Calculated properties

Calculations on N_H in AlCeH₂Ir [#194] (substituted fraction x = 1/12) with DFT (PBEsol) yield an average DOS within approximately ±0.4 eV of the Fermi level of 1.529 states/eV per atom, a spin polarization P close to the Fermi level of 27.02 % and a maximum atom-resolved spin moment of 0.313 μB.
With r²SCAN+rVV10, we obtain for Ga_Sn in Sb₂SnTe₄ [#166] (dopant: Ga, 14.3%) a unit cell dimension a of 4.320 Å, a cell length c of 41.83 Å, an average of the 6 shortest interatomic distances from the doping site of 3.056 Å and a relative change in mean atomic volume of -1.258 %.
Calculations on CdHg2S2Se [C2] with r²SCAN+D3(BJ) yield a unit cell dimension a of 7.011 Å, a lattice parameter b of 4.286 Å and a cell length c of 9.722 Å.
In the lab, SrHfO3 (cubic perovskite, Pm-3m) shows a band gap of 6.1 eV. With r2SCAN meta-GGA, we obtain for strontium hafnate (SrHfO₃) [#46] a theoretical band gap of 3.7 eV.